Within DFT (PBE), WReTe4 (#187) (remark: doubtful: it includes the strain energy of another functional's geometry) is found to have an E_f of 0.06 eV/atom.

Within MACE-MPA-0 (machine-learned potential), Li4In2GaSb (R-3m) is found to have an E_f of -0.32 eV/atom.

InBAsSb (#160) was studied in vdW-DF-C09, where its E_f equals 0.14 eV/atom.

Within PW91, CsKMoF6 (F-43m) (remark: doubtful: it includes the strain energy of another functional's geometry) is found to have an E_f of -2.66 eV/atom.

La2Ag5Al (#166) was studied in r2SCAN meta-GGA (remark: doubtful: it includes the strain energy of another functional's geometry), where its E_f equals -0.22 eV/atom.

In5Ga2P4As3 (#160) was studied in DFT (PBE), where its E_f equals -0.23 eV/atom.

MgCo2O3 (Imm2) was studied in DFT (PBE) (remark: not the ground state), where its E_f equals -1.31 eV/atom.

RuCuAl4 (#123) was studied in DFT (PBEsol), where its E_f equals -0.27 eV/atom.

CsVF6 (#132) was studied in PBE+U, where its E_f equals -3.04 eV/atom.

Within DFT (PBE), KHgCl3 (#221) is found to have an E_f of -1.11 eV/atom. In the lab, KHgCl3 (phase not stated) shows a formation enthalpy of -671.1 kJ/mol.

Within DFT (PBEsol), AsAlN2 (#156) is found to have an E_f of -0.25 eV/atom.

Within DFT-LDA, ordered TlGaS0.25Se1.75 (#156) (remark: doubtful: it includes the strain energy of another functional's geometry) is found to have an E_f of -0.33 eV/atom.